DFT results

We ran a mean-field microkinetic model on optB88-vdW//rev-vdW-DF2 (worse than guessing on published processes) on thermal atomic layer deposition of RuAl from RuO4 followed by AlH(CH3)2 on the Al-terminated RuAl(100) surface (doses: 10 Pa for 2 s then 100 Pa for 10 s, with 5 s purges) (remark: this model missed its lab check; saturation is unsure, as dense layers rebuild the surface; no growth of RuAl, with solid Al2O3 favoured; that may be false, as this functional puts deposition too far uphill; the co-reactant alone keeps depositing its own metal) and found that its net Al growth per cycle (400 °C) is 0.00 atoms/nm² and its net Ru growth per cycle (400 °C) is 0.00 atoms/nm².

When thermal ALD of RhAl on Al/Rh-terminated RhAl(110) from Rh(C2H4)2Cp, then AlH(CH3)2 (doses: 10 Pa for 2 s then 100 Pa for 10 s, with 5 s purges) is calculated with a mean-field microkinetic model on rev-vdW-DF2 (worse than guessing on published processes) (remark: this model missed its lab check; the model has no sink for the precursor's carbon, so any that stays limits growth; no growth of RhAl, with solid C favoured; that may be false, as this functional puts deposition too far uphill), the net Al growth per cycle (100 °C) is 0.00 atoms/nm² and the net Rh growth per cycle (100 °C) is 0.00 atoms/nm².

We ran a mean-field microkinetic model on r2SCAN+rVV10//rev-vdW-DF2 (worse than guessing on published processes) on CoAl thermal ALD (Co(Me-amd)2/purge/Al(CH3)3/purge/H2/purge) on CoAl(110) with mixed Al/Co termination (doses: 10 Pa for 2 s then 100 Pa for 10 s then 100 Pa for 10 s, with 5 s purges, Me-amd: N,N'-dimethylacetamidinate) (remark: this model missed its lab check; the model has no sink for the precursor's carbon, so any that stays limits growth; the precursor may be bound too weakly, as this method favours another spin; the slab's lower magnetic state isn't used; the cycles deposit an excess of the co-reactant's metal, with solid Al4C3 favoured; the co-reactant alone keeps depositing its own metal; not yet steady) and found that its net Al growth per cycle (300 °C) is 1.7 atoms/nm² and its net Co growth per cycle (300 °C) is 0.013 atoms/nm².

We ran a mean-field microkinetic model on rev-vdW-DF2 (worse than guessing on published processes) on three-step thermal ALD of Al3Ti with Ti(CH3)Cl3, Al(CH3)3 and H2 pulses, in that order, on Al-terminated Al3Ti(110) (doses: 10 Pa for 2 s then 100 Pa for 10 s then 100 Pa for 10 s, with 5 s purges) (remark: this model missed its lab check; the model has no sink for the precursor's carbon, so any that stays limits growth; saturation is unsure, as dense layers rebuild the surface; no growth of Al3Ti, with solid TiC favoured; that may be false, as this functional puts deposition too far uphill) and found that its net Al growth per cycle (200 °C) is 0.00 atoms/nm² and its net Ti growth per cycle (200 °C) is 0.00 atoms/nm².

We ran a mean-field microkinetic model on r2SCAN+rVV10//rev-vdW-DF2 (worse than guessing on published processes) on thermal ALD of TiAl on Al-terminated γ-TiAl(110) from TiF4, then Al(CH3CH(CH2)CH3)3 (doses: 10 Pa for 2 s then 100 Pa for 10 s, with 5 s purges) (remark: this model missed its lab check; saturation is unsure, as dense layers rebuild the surface; the slab's lower magnetic state isn't used; growth, off the film's composition, with solid Al4C3 favoured; the co-reactant alone keeps depositing its own metal; the cycles swing, perhaps falsely, and their mean is taken) and found that its net Al growth per cycle (300 °C) is 14 atoms/nm² and its net Ti growth per cycle (300 °C) is 4.2 atoms/nm².

When thermal ALD of IrAl on Al/Ir-terminated IrAl(110) from Ir(C2H4)2Cp, then Al(CH3)2Cl, then H2 (doses: 10 Pa for 2 s then 100 Pa for 10 s then 100 Pa for 10 s, with 5 s purges) is calculated with a mean-field microkinetic model on rev-vdW-DF2 (worse than guessing on published processes) (remark: this model missed its lab check; the model has no sink for the precursor's carbon, so any that stays limits growth; self-limited growth), the net Al growth per cycle (300 °C) is 2.1 atoms/nm² and the net Ir growth per cycle (300 °C) is 2.0 atoms/nm².

When thermal atomic layer deposition of Al3Ta from Ta(CH3O)5 followed by AlH(CH3)2 on the Al-terminated Al3Ta(110) surface (doses: 10 Pa for 2 s then 100 Pa for 10 s, with 5 s purges) is calculated with a mean-field microkinetic model on optB88-vdW//rev-vdW-DF2 (worse than guessing on published processes) (remark: this model missed its lab check; the model has no sink for the precursor's carbon, so any that stays limits growth; saturation is unsure, as dense layers rebuild the surface; no growth of Al3Ta, with solid TaC favoured; that may be false, as this functional puts deposition too far uphill), the net Al growth per cycle (100 °C) is 0.00 atoms/nm² and the net Ta growth per cycle (100 °C) is 0.00 atoms/nm².